compound & space group & case & method & remark & result \\
\hline
ferroelectric orthorhombic HfO$_2$ & - & C–Zr defect pair (C$_{O}$–Zr$_{Hf}$), charge +1, spin 1/2, on the O site with 4 Hf at a mean 2.18 Å, about C1 symmetry, nucleus: O with 1 C at 1.43 Å, 3 Hf at 2.13 to 2.74 Å and 1 Zr at 2.18 Å, 1.43 Å from the atom with the most spin & r2SCAN on HSE06 geometries & the electron may be partly the host's own & quadrupolar coupling constant χ of oxygen-17 -7.92 MHz; atomic spin population (Voronoi partitioning) 0.103 electrons \\
Si$_{32}$P$_4$O$_{74}$ model of phosphosilicate glass with one phosphorus atom per eight silicon atoms & - & reaction P=O + H2 → P(H)-OH of one molecule with one P=O bond, site: 1.45 Å P=O bond selected for low product energy, P coordinated by 4 O, the double-bond O by 1 P & r2SCAN+rVV10 & this method missed its lab check on reaction energies; the glass is a bond-switching model & reaction energy relative to the gas-phase molecule and the pristine glass (negative = exothermic) 0.55 eV \\
reaction Rh(EtCp)(cod)* → Rh(cyclo[CH2CH2CHCHCH2CHCHCH])(EtCp)* + H* on Rh(211) precovered with 11.2 H per nm² & - & 1.78 nm² cell, cod: 1,5-cyclooctadiene & r2SCAN+rVV10//rev-vdW-DF2 & the same calculation in rev-vdW-DF2 missed its lab check on clean surfaces' barriers; the barrier may be too high, as the path starts above the reactants' lowest state; the slab's lower magnetic state isn't used & transition-state level on the energy profile, with the gas-phase reactant as zero -2.07 eV; change in transition-state energy from the clean surface, with both energies relative to the gas 1.30 eV \\
wurtzite GaN & P63mc & Cd on Ga's site next to Sc on Ga's site, charge -1, atom: Sc with 4 N at 2.01 to 2.08 Å, part of the defect & PBEsol ΔSCF on r2SCAN geometries & such values missed their lab check, which had only other elements & Sc 2p BE shift referenced to the scandium-on-gallium defect with charge 0 -0.59 eV \\
θ-Al2O3 & C2/m & Hf on Al's site next to Mg on Al's site, charge +1, spin 1/2, on the Al site with 6 O at a mean 1.93 Å and the Al site with 6 O at a mean 1.93 Å, about C1 symmetry, nucleus: O with 3 Al at 1.76 to 1.89 Å, 2.93 Å from the atom with the most spin & HSE06 & HSE06, which gave the structure, may spread the hole too far & isotropic hyperfine parameter a for ¹⁷O -6.24 MHz; anisotropic ¹⁷O hyperfine coupling constant b (A∥ = a + 2b) -6.78 MHz; quadrupolar coupling constant χ of oxygen-17 2.43 MHz; quadrupolar asymmetry parameter η$_Q$ 0.28; atomic spin population (Voronoi partitioning) 0.037 electrons; s contribution to the site's PAW-sphere spin magnetisation 0.001 electrons \\
amorphous oxide with a metal composition of In:Ga:Zn = 2:3:1 & - & O atom (bonded to 2 In and 2 Zn; 2.91 Å from the defect) at an O vacancy (charge 0; the missing O was bonded to 3 In; nearest metals In at 1.8 Å, In at 2.0 Å, In at 2.5 Å, Zn at 3.4 Å and Ga at 3.5 Å) & HSE06 on r2SCAN geometries & such values missed their lab check; a learned potential made the glass & oxygen-17 quadrupolar coupling C_Q 2.65 MHz \\
aqueous-phase reaction between S(O)$_2$(OH)(OOH) and SiH$_3$(GeH$_3$) forming H$_2$SO$_4$ and SiH$_2$(OH)(GeH$_3$) & - & undissociated solutes at 1 mol L⁻¹ in pure water, no explicit solvent molecules & ωB97M-V/C-PCM//B3LYP-D4 & checked against only a few measurements & free energy of reaction ΔG$_r$ (T = 25 °C) -426.0 kJ mol⁻¹ \\
O diffusion along the Σ9 (114)[1-10] symmetric tilt grain boundary in bcc Nb & - & - & PBEsol & the same calculation in r2SCAN missed its lab check & O interstitial migration barrier along [1-10] 1.03 eV; O interstitial migration barrier along [22-1] 1.13 eV \\